DFT results

| formula | space group | system | theory | remark | WF [eV] | lab value |
|---|---|---|---|---|---|---|
| CaPtAl4 | No. 63 | (110) surface, 4.0 Å film | MS0 | - | 3.8 | - |
| ReO3 (rhenium(VI) oxide) | No. 191 | (10-10) surface, 9.3 Å film | r2SCAN | - | 6.7 | ReO3 (Pm-3m): work function 6.75 eV (film, polycrystalline) |
| BaNiAuP | No. 129 | (100) surface, 7.7 Å film | HISS | - | 3.4 | - |
| Nb2IrSi2 | No. 127 | (100) surface, 9.2 Å film | PBEsol | - | 4.3 | - |
| Fe (elemental iron) | No. 191 | (11-20) surface, 7.6 Å film | MGGAC | doubtful | 5.2 | Fe (α, Im-3m): work function 4.5 eV (thermionic) |
| Nb2MoNi | P4/mmm | (110) surface, 9.1 Å film | r2SCAN | - | 4.5 | - |
| Sr4Sb2O | No. 107 | (100) surface, 12.3 Å film | MS2 | doubtful | 2.9 | - |
| CaAuAs | - | (11-20) slab, about 11 Å thick (on the ordered crystal's own axes), with Bi for the outermost As | rev-vdW-DF2 | doubtful | 3.8 | - |
| Zr3Ni2Si4 | No. 12 | (010) surface, 7.8 Å film | LDA | - | 4.3 | - |
| Fe5Si | No. 123 | (101) surface, 10.6 Å film | r2SCAN | - | 3.9 | - |
| HfCu2 | No. 191 | (10-11) surface, 6.7 Å film | HSE06 | - | 3.9 | - |
| Nb2IrPd | No. 123 | (110) surface, 6.0 Å film | r2SCAN+rVV10 | - | 4.3 | - |
| Mg2TiAu3 | No. 123 | (110) surface, 8.9 Å film | PBEsol | - | 4.1 | - |
| AlB7N4P4 | No. 8 | 2D sheet, 1 layer | LDA | doubtful: the k-mesh, or the interpolation on it, may be too coarse | 5.3 | - |
| BaIn3Bi | - | (100) slab, about 7 Å thick, with Pb for the outermost In | PBEsol+D3(BJ) | - | 3.3 | - |
| VMnRuCo | F-43m | (110) surface, 8.2 Å film | LDA | doubtful | 4.8 | - |